Compound & Symmetry & Case & Theory & Result \\
\hline
Bi$_2$GaTl & #123 & +1% equibiaxial strain in (001) & PBEsol & a 4.759 Å; lattice constant c 4.913 Å; ρ 10.33 g/cm^3; ⟨d$_{NN}$⟩ 3.365 Å; minimum first-shell distance around Tl 3.365 Å; largest Tl–ligand distance in the first coordination shell 3.420 Å \\
Fe3CoNi3 & Imm2 & - & PBEsol & a 2.462 Å; lattice parameter b 3.477 Å; lattice constant c 17.57 Å; ρ 8.888 g/cm^3; ⟨d$_{NN}$⟩ 2.457 Å \\